Simulation summary

When a surface Ir atom (bonded to H and 9 Ir; level with the adsorbate-free surface's top heavy atom) beside reacted HCHO (split into CHO (on Ir) and H (on Ir)) on pristine Ir(111) (surface coverage 0.98 nm⁻²) is calculated with RPBE ΔSCF on r²SCAN+rVV10 geometries (remark: other products may be lower), the core-level Ir 4f7/2 binding energy (from the Fermi level, calibrated to one measured line) is 60.54 eV and the core-level Ir 4f7/2 binding-energy shift (relative to the substrate's own line) is -0.27 eV.